| formula | theory | remark | result |
|---|---|---|---|
| the gas-phase reaction Si(nPr)(OMe)3 + H2O → Si(nPr)(OH)(OMe)2 + MeOH | CCSD(T)//PBE0-D3(BJ) | not checked against measurements; the barrier from the reactants' complex may be much higher | activation enthalpy at 298 K (one step, from separated reactants) 98.5 kJ/mol |
| gas-phase reaction MoMe6 + NH3 → MoMe5(NH2) + CH4 | PBE0-D3(BJ) | not checked against measurements; the barrier from the reactants' complex may be much higher | activation enthalpy at 298 K (one step, from separated reactants) 75.2 kJ/mol; activation entropy at 298 K and 1 bar (one step, from separated reactants) -166 J/(mol K) |
| gas-phase formation of SiBr3Cl and AlBrCl2 from SiBr4 and AlCl3 via ligand exchange | PBE0-D3(BJ)//ωB97X-D3(BJ) | not checked against measurements | activation enthalpy at 298 K (from separated reactants, singlet path) 47.3 kJ/mol |
| the gas-phase ligand exchange TiI4 + SiH2Cl2 → TiClI3 + SiH2ClI | CCSD(T)//ωB97X-D3(BJ) | not checked against measurements; its basis overbinds saddles with such heavy atoms, so the barrier is probably too low | activation enthalpy at 298 K (from separated reactants, singlet path) 106.0 kJ/mol |